{"compound": "SrNiCoSn2", "space_group": "P4/nmm", "method": "DFT-PBEsol", "cell volume per atom [Å^3/atom]": 20.1}